Relaxed structures from a DFT study of Si on C's site near the interface of SiO2 on 4H-SiC(1-100)

They can include metastable forms and reference structures, such as a clean host or a free molecule. Learned potentials proposed many of the starting structures, and made any amorphous part.

A periodic cell (C79H4O69Si113, charge +2), relaxed in r2SCAN:
265
Lattice="12.3112 0 0 0 10.0772 0 -0.1149 0.7693 25.09" pbc="T T T"
C 4.593 7.186 0.146
Si 7.594 5.165 0.174
Si 4.467 5.284 0.158
C 7.758 7.068 0.177
C 1.47 7.161 0.225
H 3.022 10.024 0.152
Si 1.433 5.273 0.314
C 10.719 6.969 0.381
Si 10.647 5.073 0.499
Si 5.945 2.734 0.927
C 6.052 4.58 1.038
Si 6.158 7.768 1.029
Si 2.971 2.785 1.101
Si 3.04 7.758 1.124
C 6.161 9.685 1.102
C 9.225 9.666 1.108
Si 12.198 2.642 1.228
C 9.021 4.493 1.216
C 12.253 4.511 1.204
C 2.995 4.67 1.183
Si 9.207 7.742 1.177
Si 12.272 7.722 1.194
C 3.038 9.629 1.177
C 12.227 9.618 1.2
Si 8.802 2.673 1.779
Si 7.69 0.134 1.99
Si 4.585 0.202 2.004
C 1.479 2.071 2.015
C 4.558 2.103 1.962
Si 1.5 0.177 2.05
Si 10.715 0.176 2.114
C 10.626 2.056 2.113
C 6.161 7.148 2.829
Si 6.11 5.244 2.901
C 3.057 7.151 2.908
C 9.22 7.155 2.941
Si 12.274 5.209 2.989
Si 3.036 5.264 2.952
Si 9.153 5.263 2.975
C 12.29 7.106 2.952
Si 1.522 2.719 3.826
Si 4.608 2.743 3.779
C 1.512 4.606 3.845
C 4.586 4.626 3.795
C 10.713 4.61 3.837
Si 1.522 7.758 3.837
Si 4.608 7.776 3.779
Si 7.676 7.777 3.801
C 1.511 9.646 3.82
C 4.614 9.669 3.78
C 7.696 9.714 3.786
Si 10.748 2.718 3.894
Si 7.81 2.834 3.91
C 7.632 4.702 3.872
Si 10.759 7.753 3.858
C 10.745 9.634 3.859
C 6.182 2.13 4.619
Si -0.016 0.202 4.736
Si 3.064 0.205 4.697
Si 6.145 0.239 4.683
C -0.006 2.1 4.719
C 3.076 2.102 4.671
Si 9.23 0.222 4.76
C 9.264 2.107 4.832
Si 1.512 5.247 5.633
Si 4.596 5.258 5.592
Si 7.66 5.3 5.639
Si 10.74 5.253 5.63
C 1.52 7.141 5.608
C 10.753 7.141 5.617
C 4.611 7.155 5.559
C 7.68 7.192 5.589
Si 6.159 2.746 6.45
Si -0.018 2.733 6.51
Si 3.062 2.733 6.468
C 3.063 4.622 6.49
C 6.126 4.633 6.474
C 9.208 4.637 6.51
C 12.277 4.621 6.506
Si -0.021 7.767 6.517
Si 3.07 7.768 6.487
Si 6.14 7.794 6.477
Si 9.222 7.784 6.512
C -0.02 9.656 6.5
C 3.062 9.658 6.468
C 6.148 9.681 6.453
C 9.225 9.664 6.51
Si 9.238 2.745 6.571
C 4.614 2.111 7.304
C 1.52 2.106 7.356
C 7.674 2.115 7.369
C 10.781 2.12 7.436
Si 1.522 10.289 7.382
Si 4.605 10.294 7.35
Si 7.682 10.3 7.382
Si 10.766 10.299 7.417
C 6.154 7.152 8.237
Si 3.064 5.249 8.292
Si 6.128 5.258 8.253
Si 9.219 5.264 8.296
Si 12.271 5.253 8.303
C -0.028 7.145 8.292
C 3.073 7.144 8.264
C 9.221 7.155 8.277
Si 1.504 2.724 9.14
Si 4.61 2.733 9.082
Si 7.67 2.74 9.147
C 7.662 4.627 9.111
Si 4.632 7.761 9.147
C 4.61 9.646 9.113
C 7.689 9.664 9.145
Si 10.773 2.743 9.223
C 1.502 4.614 9.154
C 4.616 4.621 9.171
C 10.739 4.634 9.228
Si 1.526 7.769 9.161
Si 7.684 7.78 9.162
Si 10.742 7.777 9.2
C 1.515 9.656 9.154
C 10.768 9.665 9.183
C 3.07 2.073 9.912
C 6.117 2.097 9.967
C 9.207 2.108 10.035
Si 3.074 10.253 10.014
Si 6.138 10.291 10.004
C 0.006 2.125 10.125
Si -0.009 10.298 10.096
Si 9.225 10.302 10.058
Si 1.496 5.259 10.931
Si 7.655 5.261 10.865
C 1.531 7.15 10.932
C 4.674 7.137 10.927
C 7.689 7.159 10.938
Si 4.657 5.243 10.995
Si 10.73 5.284 11.042
C 10.724 7.176 11
Si 3.05 2.721 11.621
Si 6.075 2.698 11.728
Si 9.22 2.708 11.816
C 3.045 4.609 11.753
C 9.131 4.586 11.792
Si 3.121 7.719 11.782
Si -0.016 7.79 11.816
Si 6.181 7.823 11.835
C 3.085 9.591 11.795
C 6.147 9.696 11.766
C 9.228 9.716 11.84
Si 0 2.778 11.949
C 6.214 4.572 11.868
C -0.032 4.674 11.939
Si 9.185 7.84 11.881
C -0.007 9.65 11.883
C 4.525 2.108 12.597
C 7.612 2.133 12.643
C 1.625 2.069 12.66
C 10.747 2.105 12.731
Si 1.579 10.242 12.697
Si 4.601 10.295 12.661
Si 7.656 10.345 12.687
Si 10.769 10.308 12.793
O 8.703 4.959 13.164
O 3.295 6.942 13.232
O -0.049 7.134 13.316
Si 7.16 4.463 13.539
Si 3.002 5.351 13.467
O 6.386 7.5 13.459
O 8.981 7.571 13.507
Si 0.096 5.537 13.623
H 10.677 2.491 13.758
O 7.308 2.848 13.895
O 2.135 2.539 13.959
Si 3.779 2.786 14.136
H 4.635 9.831 14.063
O 1.573 5.266 14.209
O 1.727 9.727 14.226
O 7.614 9.722 14.197
O 4.017 4.414 14.336
Si 7.659 8.091 14.335
O 10.815 9.806 14.352
O 11.375 5.131 14.795
O 6.656 5.13 14.883
O 4.216 2.067 15.491
O 2.799 7.736 15.729
Si 1.758 8.988 15.661
O 7.658 7.789 15.925
O 0.236 8.485 15.942
Si 11.191 9.38 15.872
Si 11.334 4.683 16.345
O 11.043 3.088 16.387
Si 6.101 5.152 16.396
O 5.076 6.405 16.463
O 9.961 8.667 16.612
O 11.547 0.597 16.757
Si 3.985 7.52 16.823
O 2.263 10.077 16.766
Si 4.197 2.822 16.922
O 5.482 3.775 16.978
O 2.95 3.845 17.068
O 0.445 4.93 17.121
O 10.117 5.412 17.102
O 4.618 9.017 17.11
Si 8.509 8.324 17.23
O 7.404 5.258 17.302
Si 11.702 2.022 17.404
O 0.921 2.425 17.73
Si 3.574 10.136 17.731
Si 1.531 3.927 17.806
O 4.153 1.561 17.947
Si 8.793 5.517 18.017
O 7.756 9.601 17.953
O 3.241 7.082 18.206
O 8.688 7.127 18.352
O 10.976 2.109 18.852
O 8.88 4.346 19.175
O 3.179 9.569 19.208
O 1.813 4.348 19.347
Si 3.325 7.985 19.544
Si 7.99 10.164 19.478
O 9.566 9.771 19.628
O 7.846 1.75 19.764
O 4.801 7.729 20.158
Si 8.531 3.194 20.279
O 11.693 8.11 20.288
Si 11.282 2.093 20.427
O 2.089 7.55 20.473
O 7.008 9.274 20.479
Si 10.682 9.325 20.695
Si 1.18 4.318 20.819
O 0.17 3.05 20.934
Si 0.602 7.309 21.032
Si 6.107 8.018 21.046
O 11.56 10.671 20.984
O 9.885 2.673 21.057
O 0.355 5.703 21.066
O 6.948 6.625 21.217
O 7.816 4.104 21.476
O 2.379 4.11 21.933
O 9.736 8.906 21.939
Si 7.786 5.596 22.144
O 9.245 6.343 22.378
O 0.586 7.898 22.538
O 5.519 8.257 22.54
Si 9.403 7.827 23.051
O 2.935 8.895 23.085
Si 10.559 3.49 23.424
Si 2.68 4.491 23.465
Si 1.405 8.745 23.613
Si 4.472 8.872 23.574
O 4.029 5.41 23.748
O 7.3 5.433 23.71
O 0.819 10.293 23.694
O 4.959 10.444 23.677
O 7.645 0.939 23.837
O 10.534 10.795 23.845
O 1.38 5.378 23.912
O 8.044 8.256 23.893
O 10.69 7.952 24.045
H 10.557 5.263 24.172
O 9.335 2.837 24.344
Si 6.142 1.101 24.478
Si 9.104 1.182 24.51
Si 11.992 0.932 24.574
O 5.86 2.723 24.591
O 2.798 3.246 24.552
O 12.028 2.648 24.744

A periodic cell (C79H4O69Si113, charge +4), relaxed in r2SCAN:
265
Lattice="12.3112 0 0 0 10.0772 0 -0.1149 0.7693 25.09" pbc="T T T"
Si 7.62 5.185 0.14
C 4.622 7.205 0.149
Si 4.538 5.289 0.162
C 7.761 7.097 0.212
C 1.506 7.193 0.234
H 3.056 10.04 0.17
Si 10.799 5.235 0.324
Si 1.517 5.308 0.306
C 10.744 7.121 0.387
Si 9.575 2.728 0.741
C 9.172 4.52 1.016
Si 3.05 2.803 1.111
C 6.107 4.574 1.069
Si 3.073 7.767 1.133
Si 6.162 7.77 1.069
Si 0.057 2.725 1.244
Si 6.02 2.729 1.167
C 0.008 4.579 1.173
C 3.057 4.688 1.186
Si 0.001 7.759 1.199
Si 9.199 7.755 1.233
C 3.054 9.638 1.193
C 6.176 9.679 1.168
C 9.191 9.687 1.243
C 12.248 9.651 1.2
Si 4.585 0.204 2.045
C 1.568 2.092 2.026
C 4.547 2.105 2.027
C 10.792 2.081 2.009
Si 7.627 0.138 2.141
Si 1.533 0.2 2.064
Si 10.749 0.192 2.129
O 7.414 1.991 2.198
Si 6.101 5.227 2.885
Si 9.191 5.176 2.884
C 3.057 7.146 2.917
C 6.145 7.12 2.859
C 12.293 7.115 2.947
Si 12.296 5.223 2.967
Si 3.051 5.261 2.956
C 9.201 7.084 2.952
Si 1.518 2.718 3.838
Si 4.555 2.723 3.828
Si 10.736 2.717 3.809
C 1.515 4.602 3.841
C 4.587 4.605 3.811
C 7.646 4.554 3.75
C 10.728 4.59 3.791
Si 7.657 7.716 3.824
Si 10.749 7.723 3.847
Si 1.524 7.751 3.841
Si 4.597 7.752 3.802
C 1.503 9.641 3.824
C 4.593 9.643 3.811
Si 7.622 2.701 3.887
C 7.662 9.629 3.862
C 10.741 9.62 3.857
Si 3.046 0.186 4.722
Si 6.106 0.179 4.741
Si 9.209 0.171 4.747
Si 12.285 0.184 4.74
C 3.039 2.082 4.709
C 6.101 2.075 4.697
C 9.186 2.068 4.659
C 12.267 2.083 4.685
Si 1.506 5.231 5.63
Si 4.582 5.232 5.6
Si 7.658 5.215 5.589
Si 10.733 5.225 5.599
C 1.511 7.124 5.611
C 4.593 7.125 5.577
C 7.662 7.108 5.584
C 10.744 7.113 5.606
Si 3.034 2.709 6.492
Si 6.115 2.707 6.486
Si 9.201 2.705 6.491
Si 12.268 2.709 6.484
C 3.048 4.597 6.5
C 6.119 4.59 6.461
C 9.199 4.588 6.469
C 12.261 4.595 6.49
Si 3.054 7.743 6.501
Si 6.125 7.739 6.488
Si 9.204 7.737 6.497
Si 12.279 7.741 6.514
C 3.043 9.632 6.487
C 6.126 9.628 6.492
C 9.207 9.628 6.502
C 12.278 9.63 6.5
C 4.581 2.077 7.336
C 7.661 2.078 7.349
C 1.485 2.079 7.356
C 10.739 2.083 7.379
Si 1.502 10.262 7.392
Si 4.582 10.258 7.377
Si 7.667 10.26 7.386
Si 10.748 10.259 7.406
Si 6.116 5.228 8.246
C 6.139 7.117 8.249
Si 3.047 5.226 8.296
Si 9.201 5.229 8.268
Si 12.258 5.227 8.288
C 3.057 7.119 8.277
C 9.204 7.119 8.264
C 12.268 7.117 8.289
Si 1.479 2.699 9.137
Si 4.583 2.709 9.097
Si 7.659 2.709 9.13
C 7.652 4.594 9.103
C 4.593 9.618 9.135
Si 10.751 2.71 9.184
C 1.481 4.587 9.154
C 4.603 4.596 9.174
C 10.718 4.598 9.21
Si 1.508 7.743 9.168
Si 4.616 7.734 9.159
Si 7.67 7.749 9.161
Si 10.725 7.744 9.192
C 1.497 9.629 9.163
C 7.677 9.636 9.151
C 10.752 9.633 9.179
C 3.043 2.048 9.924
C 6.108 2.073 9.965
C 9.193 2.077 10.024
Si 3.054 10.228 10.029
Si 6.126 10.266 10.013
C -0.025 2.093 10.111
Si -0.027 10.265 10.099
Si 9.217 10.265 10.06
Si 1.476 5.236 10.929
Si 7.632 5.245 10.85
C 1.511 7.124 10.939
C 4.659 7.12 10.94
C 7.674 7.136 10.94
Si 4.631 5.229 10.997
Si 10.725 5.25 11.021
C 10.701 7.138 10.995
Si 3.027 2.707 11.626
Si 6.046 2.689 11.714
Si 9.232 2.672 11.785
C 3.024 4.591 11.757
C 9.091 4.557 11.806
Si 3.1 7.7 11.794
Si -0.036 7.757 11.824
Si 6.169 7.803 11.85
C 3.071 9.572 11.805
C 6.137 9.686 11.78
C 9.221 9.687 11.847
Si -0.02 2.752 11.932
C 6.199 4.555 11.872
C 12.254 4.64 11.938
Si 9.17 7.808 11.891
C -0.026 9.619 11.887
C 4.509 2.094 12.603
C 1.609 2.039 12.673
C 7.585 2.117 12.666
C 10.723 2.071 12.733
Si 1.559 10.206 12.716
Si 4.585 10.279 12.678
Si 7.661 10.31 12.705
Si 10.765 10.273 12.816
O 8.706 4.916 13.161
O 3.274 6.928 13.242
O 12.227 7.1 13.319
Si 7.132 4.478 13.54
Si 2.98 5.34 13.476
O 6.379 7.477 13.468
O 8.962 7.534 13.513
Si 0.066 5.505 13.636
H 10.651 2.474 13.754
O 7.369 2.842 13.869
O 2.112 2.513 13.959
H 4.624 9.821 14.081
Si 3.757 2.777 14.152
O 1.549 5.236 14.203
O 1.716 9.686 14.232
O 7.615 9.698 14.208
O 4.001 4.403 14.332
Si 7.649 8.066 14.361
O 10.816 9.806 14.374
O 11.351 5.084 14.799
O 6.644 5.105 14.896
O 4.21 2.068 15.498
Si 1.751 8.971 15.686
O 2.784 7.713 15.757
O 7.633 7.787 15.948
Si 11.178 9.386 15.909
O 0.223 8.495 15.973
O 11.001 3.094 16.444
Si 11.321 4.683 16.369
Si 6.103 5.147 16.428
O 5.068 6.39 16.483
O 9.937 8.654 16.603
O 11.493 0.599 16.811
O 2.268 10.082 16.758
Si 4.201 2.82 16.94
Si 3.974 7.504 16.853
O 5.495 3.759 16.985
O 2.961 3.852 17.085
O 0.447 4.925 17.116
O 10.124 5.464 17.102
O 4.609 9.003 17.125
Si 8.491 8.345 17.249
O 7.422 5.255 17.304
Si 11.695 2.03 17.441
O 0.933 2.412 17.686
Si 3.57 10.134 17.737
Si 1.529 3.917 17.803
O 4.159 1.554 17.952
Si 8.804 5.547 18.028
O 7.766 9.647 17.956
O 3.232 7.075 18.24
O 8.664 7.152 18.371
O 11.041 2.165 18.921
O 8.923 4.388 19.188
O 3.153 9.58 19.209
O 1.781 4.308 19.358
Si 8.013 10.225 19.477
Si 3.314 8.004 19.562
O 9.589 9.806 19.613
O 7.907 1.809 19.791
O 4.801 7.773 20.164
Si 8.578 3.26 20.313
O 11.662 8.139 20.387
Si 11.306 2.145 20.499
O 2.077 7.592 20.508
O 7.01 9.35 20.471
Si 10.665 9.384 20.727
Si 1.21 4.33 20.851
Si 6.11 8.095 21.034
O 9.926 2.765 21.124
O 0.199 3.069 21.076
O 0.374 5.711 21.085
Si 0.597 7.32 21.068
O 11.552 10.715 21.051
O 6.974 6.72 21.221
O 7.863 4.201 21.487
O 2.443 4.138 21.934
O 9.666 9.074 21.971
Si 7.812 5.693 22.145
O 9.24 6.492 22.461
O 5.514 8.358 22.525
O 0.603 7.854 22.601
Si 9.343 7.999 23.088
O 2.943 9.003 23.127
Si 2.761 4.504 23.464
Si 1.419 8.76 23.621
Si 4.493 8.943 23.591
O 0.727 10.283 23.646
Si 10.866 3.339 23.674
O 7.267 5.486 23.688
O 4.993 10.521 23.742
O 4.098 5.429 23.752
O 7.687 1.076 23.898
O 10.486 1.309 23.95
O 1.453 5.383 23.92
O 7.964 8.345 23.936
H 10.863 5.675 23.975
O 10.605 8.326 24.098
Si 12.045 0.985 24.604
Si 6.171 1.145 24.569
O 2.888 3.26 24.563
O -0.037 2.722 24.693
Si 9.001 1.36 24.788
O 6.047 2.765 24.821

A periodic cell (C79H4O69Si113, charge +2), relaxed in r2SCAN:
265
Lattice="12.3112 0 0 0 10.0772 0 -0.1149 0.7693 25.09" pbc="T T T"
Si 7.621 5.181 0.164
Si 4.535 5.286 0.169
C 7.759 7.092 0.213
C 1.505 7.198 0.234
C 4.621 7.204 0.154
H 3.05 10.04 0.176
Si 1.511 5.314 0.322
Si 10.784 5.194 0.399
C 10.751 7.091 0.383
Si 9.689 2.764 0.601
C 9.15 4.533 1.048
Si 3.047 2.8 1.121
C 6.099 4.569 1.075
Si 3.069 7.769 1.135
Si 6.164 7.772 1.07
Si 0.053 2.7 1.238
Si 6.032 2.719 1.179
C 0.025 4.572 1.202
C 3.054 4.688 1.19
Si -0.005 7.775 1.194
Si 9.203 7.764 1.227
C 3.054 9.638 1.198
C 6.174 9.677 1.179
C 12.252 9.663 1.197
C 9.179 9.687 1.256
Si 4.584 0.204 2.047
C 1.575 2.093 2.037
C 4.547 2.105 2.03
C 10.796 2.082 2.004
Si 7.634 0.139 2.145
Si 1.523 0.201 2.062
Si 10.744 0.199 2.123
O 7.39 1.984 2.213
Si 6.097 5.224 2.89
Si 9.176 5.174 2.885
C 3.054 7.145 2.92
C 6.143 7.118 2.861
C 12.29 7.119 2.947
Si 12.295 5.225 2.978
Si 3.047 5.26 2.961
C 9.199 7.084 2.95
Si 1.515 2.715 3.837
Si 4.552 2.72 3.831
Si 10.727 2.713 3.786
C 4.582 4.604 3.815
C 7.636 4.551 3.761
C 10.722 4.59 3.793
Si 7.658 7.717 3.824
Si 10.745 7.726 3.846
Si 1.518 7.754 3.842
Si 4.595 7.752 3.803
C 1.501 9.642 3.827
C 4.589 9.642 3.814
Si 7.617 2.696 3.883
C 1.515 4.602 3.85
C 7.655 9.629 3.87
C 10.738 9.621 3.858
Si 3.042 0.186 4.723
Si 6.103 0.177 4.744
Si 9.207 0.171 4.746
Si 12.28 0.186 4.737
C 3.035 2.082 4.714
C 6.096 2.074 4.702
C 9.181 2.068 4.658
C 12.26 2.084 4.683
Si 1.503 5.229 5.634
Si 4.579 5.229 5.603
Si 7.653 5.211 5.592
Si 10.728 5.222 5.596
C 1.508 7.123 5.611
C 4.59 7.123 5.578
C 7.659 7.105 5.584
C 10.741 7.112 5.606
Si 3.031 2.707 6.495
Si 6.111 2.704 6.488
Si 9.197 2.703 6.488
Si 12.262 2.708 6.481
C 3.046 4.596 6.503
C 6.114 4.588 6.464
C 9.196 4.587 6.47
C 12.258 4.595 6.49
Si 3.051 7.742 6.501
Si 6.124 7.737 6.489
Si 9.203 7.735 6.499
Si 12.275 7.741 6.513
C 3.04 9.63 6.487
C 6.122 9.625 6.493
C 9.204 9.627 6.502
C 12.275 9.63 6.498
C 4.577 2.074 7.336
C 7.658 2.075 7.348
C 1.48 2.079 7.355
C 10.735 2.083 7.378
Si 1.497 10.261 7.39
Si 4.578 10.255 7.377
Si 7.664 10.258 7.387
Si 10.744 10.261 7.405
Si 6.115 5.222 8.249
C 6.136 7.112 8.248
Si 3.046 5.222 8.299
Si 9.2 5.224 8.271
Si 12.253 5.224 8.289
C 3.055 7.116 8.275
C 9.203 7.117 8.265
C 12.266 7.117 8.287
Si 1.474 2.697 9.138
Si 4.584 2.703 9.098
Si 7.658 2.704 9.134
C 7.649 4.591 9.098
C 4.587 9.613 9.132
C 7.672 9.63 9.148
Si 10.74 2.712 9.191
C 1.48 4.587 9.151
C 4.601 4.591 9.171
C 10.719 4.602 9.207
Si 1.506 7.742 9.165
Si 4.614 7.729 9.158
Si 7.668 7.744 9.163
Si 10.723 7.746 9.193
C 1.493 9.628 9.159
C 10.748 9.635 9.175
C 3.04 2.045 9.917
C 6.104 2.067 9.963
C 9.189 2.076 10.022
Si 3.05 10.225 10.024
Si 6.121 10.26 10.009
C -0.028 2.097 10.107
Si -0.032 10.27 10.094
Si 9.209 10.27 10.057
Si 1.475 5.234 10.929
Si 7.64 5.232 10.855
C 1.511 7.124 10.935
C 4.657 7.11 10.936
C 7.674 7.13 10.939
Si 4.641 5.218 10.996
Si 10.712 5.256 11.027
C 10.704 7.149 10.994
Si 3.027 2.697 11.622
Si 6.06 2.673 11.725
C 3.026 4.585 11.749
Si 9.203 2.682 11.804
C 9.116 4.558 11.777
Si 3.102 7.695 11.787
Si -0.036 7.765 11.815
Si 6.166 7.798 11.842
C 3.065 9.566 11.802
C 6.131 9.671 11.77
C 9.212 9.69 11.839
Si -0.025 2.754 11.939
C 6.2 4.547 11.862
C -0.053 4.649 11.931
Si 9.168 7.814 11.884
C -0.027 9.627 11.882
C 4.507 2.085 12.593
C 7.597 2.112 12.636
C 1.603 2.046 12.655
C 10.726 2.083 12.722
Si 1.559 10.219 12.701
Si 4.584 10.272 12.665
Si 7.641 10.325 12.684
Si 10.753 10.287 12.795
O 8.694 4.941 13.147
O 3.274 6.922 13.236
O 12.236 7.109 13.314
Si 7.152 4.446 13.533
Si 2.982 5.33 13.464
O 6.376 7.487 13.466
O 8.966 7.555 13.512
Si 0.073 5.511 13.621
H 10.654 2.474 13.748
O 7.302 2.831 13.888
O 2.116 2.522 13.953
Si 3.761 2.769 14.133
H 4.619 9.813 14.068
O 1.553 5.241 14.201
O 1.71 9.712 14.229
O 7.604 9.713 14.195
O 4.003 4.397 14.327
Si 7.648 8.083 14.343
O 10.808 9.801 14.355
O 11.362 5.104 14.798
O 6.653 5.124 14.874
O 4.203 2.064 15.491
O 2.785 7.733 15.743
Si 1.748 8.987 15.673
O 7.647 7.808 15.937
Si 11.186 9.399 15.884
O 0.224 8.495 15.961
O 11.017 3.111 16.441
Si 11.326 4.699 16.362
Si 6.102 5.159 16.391
O 5.067 6.406 16.456
O 9.949 8.695 16.619
O 11.549 0.624 16.751
Si 3.981 7.523 16.829
O 2.264 10.085 16.764
Si 4.197 2.833 16.917
O 5.489 3.776 16.965
O 2.956 3.864 17.064
O 0.445 4.95 17.125
O 10.117 5.468 17.092
O 4.616 9.023 17.101
Si 8.497 8.362 17.239
O 7.406 5.28 17.292
Si 11.706 2.037 17.432
O 0.932 2.446 17.722
Si 3.578 10.148 17.724
Si 1.538 3.948 17.807
O 4.157 1.573 17.942
Si 8.792 5.556 18.012
O 7.761 9.653 17.956
O 3.248 7.096 18.221
O 8.669 7.163 18.357
O 11.015 2.104 18.891
O 8.895 4.395 19.168
O 3.19 9.591 19.204
O 1.834 4.372 19.346
Si 8.008 10.226 19.48
Si 3.336 8.011 19.552
O 9.579 9.801 19.62
O 7.883 1.808 19.778
O 4.817 7.758 20.157
Si 8.569 3.26 20.297
O 11.681 8.151 20.37
Si 11.292 2.144 20.475
O 2.092 7.606 20.488
O 7.005 9.348 20.471
Si 10.664 9.381 20.73
Si 1.216 4.339 20.827
O 0.225 3.062 20.946
Si 6.115 8.091 21.047
O 11.537 10.718 21.049
O 9.921 2.777 21.068
O 0.389 5.727 21.07
Si 0.614 7.337 21.063
O 6.987 6.722 21.244
O 7.837 4.192 21.471
O 2.424 4.138 21.941
O 9.667 9.005 21.951
Si 7.805 5.669 22.163
O 9.25 6.432 22.483
O 5.5 8.358 22.525
O 0.629 7.878 22.588
Si 9.355 7.954 23.092
O 2.944 9.024 23.136
Si 2.747 4.505 23.474
Si 1.413 8.794 23.631
Si 4.492 8.951 23.604
Si 10.979 3.83 23.681
O 7.261 5.472 23.705
O 0.731 10.307 23.666
O 4.083 5.436 23.752
O 5.008 10.52 23.75
O 7.696 1.057 23.919
O 1.439 5.384 23.932
O 7.976 8.317 23.927
O 10.47 1.111 23.992
H 10.982 5.623 23.998
O 10.636 8.222 24.073
Si 12.004 1.032 24.587
Si 6.193 1.14 24.581
O 2.891 3.264 24.568
O -0.02 2.746 24.723
Si 9.04 1.374 24.784
O 6.045 2.759 24.83
